Calculations on a Si monovacancy in β-SiC (3C polytype, charge +1, spin 1/2, about C2v symmetry, nucleus: C with 4 Si at 1.89 to 1.90 Å, 5.43 Å from the atom with the most spin, mean of 4 alike) with DD-PBE0 on HSE06 geometries (remark: a lower, rearranged state exists; the state is in doubt; may be spin-contaminated) yield an isotropic ¹³C hyperfine coupling constant of -7.42 MHz, an anisotropic ¹³C HFC A_aniso (A∥ = A_iso + 2A_aniso) of -1.52 MHz and a Voronoi spin population of the atom of -0.013 electrons.